Formula & Symmetry & Case & Theory & Remark & ω_max(Γ) [cm^-1] \\
\hline
Lu2O7ScTa & Cmcm, orthorhombic & - & MACE-MPA-0 (machine-learned potential) & without LO-TO splitting & 901 \\
Au3BiIn & P3m1, trigonal & - & PET-OMat-S (machine-learned potential) & without LO-TO splitting & 124 \\
Ir3V2Zn & P4/mmm, tetragonal & - & PET-MAD-S 1.6 (machine-learned potential) & without LO-TO splitting & 299 \\
Mn2TiV6 & C2/m, monoclinic & - & PET-OMat-S (machine-learned potential) & without LO-TO splitting & 310 \\
Co4Fe3Ni & P-4m2, tetragonal & - & SevenNet-l3i5 (machine-learned potential) & without LO-TO splitting & 258 \\
LaAg5 & F-43m & - & PBEsol & without LO-TO splitting & 242 \\
AgCuCoSn & Pmmm & +3% shear strain between [010] and [100] & optB88-vdW & without LO-TO splitting & 211 \\
PPdRh & P4/nmm, tetragonal & - & HSE06 & without LO-TO splitting & 479 \\
MgMnAu2 & Fm-3m & - & PBEsol & without LO-TO splitting & 259 \\
Fr3Rb2AgSbP & R3m & - & PET-MAD-S 1.6 (machine-learned potential) & without LO-TO splitting & 282 \\
WZn2Zr5 & I4/mmm, tetragonal & - & PET-OMAD-S (machine-learned potential) & without LO-TO splitting & 190 \\
Pb2SSnSrTe3 & Pm, monoclinic & - & PET-MAD-S 1.6 (machine-learned potential) & without LO-TO splitting & 177 \\
Au5Bi & P2/m, monoclinic & - & HSE12 & doubtful: it relaxed to a cell whose proportions differ from the given one's by over 8%; without LO-TO splitting & 113 \\
MgIn2SiSe6 & R-3 & - & SevenNet-l3i5 (machine-learned potential) & without LO-TO splitting & 246 \\
AlPdTcTi & F-43m, cubic & - & PET-OMat-S (machine-learned potential) & without LO-TO splitting & 296 \\
ClH2I3LaSc & P3m1, trigonal & - & MACE-MPA-0+D3(BJ) (machine-learned potential) & without LO-TO splitting & 1081 \\
As3SbSi2Zn2 & C2, monoclinic & - & SevenNet-0 (machine-learned potential) & without LO-TO splitting & 329 \\
H4MgNa2 & I4/mmm, tetragonal & - & r²SCAN & without LO-TO splitting & 1528 \\
Hg2PbTe4Zn & P-4m2, tetragonal & - & PBEsol & without LO-TO splitting & 168 \\
Al3Au2 & P-3m1, trigonal & - & EAM (force field) & without LO-TO splitting & 254 \\
Co8Cr & I4/mmm, tetragonal & - & MEAM (force field) & without LO-TO splitting & 240 \\
BaP10Sn7 & P1, triclinic & - & PET-MAD-S 1.6+D3(BJ) (machine-learned potential) & without LO-TO splitting & 346 \\
AlB5N6 & P3m1, trigonal & - & PBEsol & without LO-TO splitting & 1245 \\
NiW8 & I4/mmm, tetragonal & - & MACE-MPA-0 (machine-learned potential) & without LO-TO splitting & 174 \\
Cs3O4Ta & I-42m, tetragonal & - & MACE-MPA-0 (machine-learned potential) & without LO-TO splitting & 776 \\
AgS2Sc & P3m1, trigonal & - & PBEsol & without LO-TO splitting & 355 \\
CdHgMgS3 & P3m1, trigonal & same cell size and shape as MgHgZnS3 & PBEsol & without LO-TO splitting & 419 \\
Cl6CsNaRbY & F-43m, cubic & -2.4% (001) biaxial strain, out-of-plane dimension fixed & PBEsol & without LO-TO splitting & 308 \\
Be4CdSSe4 & R3m, rhombohedral & - & PET-OMat-S (machine-learned potential) & without LO-TO splitting & 604 \\
Cu2FeNi4 & C2/m, monoclinic & - & PET-OMat-S (machine-learned potential) & without LO-TO splitting & 277 \\
Au2PbSn3 & Pn-3m, cubic & - & HSE06 & without LO-TO splitting & 129 \\
As2BiK4SbZn4 & I4mm, tetragonal & - & PET-MAD-S 1.6 (machine-learned potential) & without LO-TO splitting & 193 \\